DFT results

Zr5Ru3 (P4/mmm), -0.75% uniaxial strain along [110]
functional: DFT (r2SCAN)
unit-cell edge length a: 3.273 Å
lattice parameter c: 13.86 Å
density ρ: 8.494 g/cc
avg. NN distance rNN: 2.814 Å
shortest bond length from Zr to its first coordination sphere: 2.812 Å
longest Zr–neighbour distance in the first coordination sphere: 3.694 Å